Calculated properties

formula; system; method; remark; lost infrared intensity, normalised to one cell and quoted for a single line of matching height [km/mol]
SiO2(101) (α-cristobalite, 4.9 single silanols/nm²); loss peak (mostly the O-H stretch of hydrogen-bonded OH bonded to Si) in the infrared difference spectrum (after less before, reacting groups only, field normal to the surface, 20 cm-1 line width) of the step O-HfCl3* + MeNH2 → O-HfCl2(NHMe)* + HCl (earlier: HfCl4 binds at O-H and loses Cl as HCl), lateral cell size 1.6 nm²; r2SCAN+rVV10; "not checked against measurements; the product may have lower forms"; 110